amorphous InZnO_x (In/Zn = 1/3), Zn atom (bonded to 4 O and 1 H; to 4 O without the defect; 1.79 Å from the defect) at an O vacancy with one H 2.4 Å away (charge -1; as H on metal; the missing O was bonded to 1 In and 3 Zn; the metals nearest to the vacant site are In at 1.7 Å, Zn at 1.8 Å, Zn at 2.0 Å, Zn at 2.3 Å and In at 3.3 Å) / LAK on r²SCAN geometries (remark: such values missed their lab check; a learned potential made the glass; it may ionize in a larger cell; metals trap two of the electrons, and in HSE06 such forms are almost never as stable as charge +1) / ⁶⁷Zn C_Q: 30.6 MHz
amorphous InZnO_x (In/Zn = 1/5), Zn atom (bonded to 4 O; to 5 O without the defect; 3.79 Å from the defect) at interstitial H (charge -1; as a hydroxyl; nearest metals Zn at 2.5 Å, Zn at 2.5 Å, Zn at 2.5 Å, Zn at 2.6 Å and Zn at 3.1 Å) / LAK on r²SCAN geometries (remark: such values missed their lab check; a learned potential made the glass; it may ionize in a larger cell; metals trap two of the electrons, and in HSE06 such forms are almost never as stable as charge +1) / ⁶⁷Zn C_Q: -22.8 MHz
amorphous In-Ga-Zn oxide (In:Ga:Zn = 2:1:3), Zn atom (bonded to 4 O; 3.59 Å from the defect) at an O vacancy (charge +2; the missing O was bonded to 3 In and 1 Ga; nearest metals In at 2.2 Å, In at 2.3 Å, In at 2.5 Å, Ga at 2.6 Å and Ga at 3.1 Å) / HSE06 on r²SCAN geometries (remark: such values missed their lab check; a learned potential made the glass; the sign means little, as η is near 1) / ⁶⁷Zn C_Q: 16.7 MHz